- reaction IrO(EtCp)* → IrO* + (EtCp)* on Ir(111): RPBE//rev-vdW-DF2 (remark: a much lower path may exist; DFT didn't follow the whole path) activation barrier relative to the adsorbed reactant 1.45 eV
- 4H-silicon carbide, Cu_i center, in the growth that favours it most, with chemical potentials relative to the elements of 0 eV for Cu: r2SCAN with HSE06 band edges (remark: a lower state may be missing; not checked against measurements) formation energy E_f of the defect with charge +1 for a Fermi level at the top of the valence band 3.21 eV, formation energy E_f of the defect with charge -1 for a Fermi level at the top of the valence band 10.12 eV, formation energy (EF = Eg/2) 4.78 eV
- H/Si(111) at a coverage of one H on every top-layer Si atom, etch step (*Si)2Si(OH)2 + H2O(g) → (*Si)Si(OH)3 + *SiH (H2O breaking the Si-Si back bond; once the site has reacted with 1 H2O), 1.15 nm² cell: HSE06-D3(BJ)//r2SCAN+rVV10 with a CCSD(T) cluster correction (remark: not checked against measurements) adsorption energy of the pre-reaction complex (negative if exothermic) -0.42 eV, E(product) − E(separated reactants) -0.72 eV
- (In, Ta) co-doped monoclinic ZrO2 (P21/c) with 12.5% In and 12.5% Ta on the cation sites, stress-free, one quasi-random Zr24In4Ta4O64 cell: r2SCAN+rVV10 (remark: not checked against measurements) smallest of the three pseudocubic lattice parameters 5.110 Å, length of the middle pseudocubic axis 5.216 Å, max(apc, bpc, cpc) 5.273 Å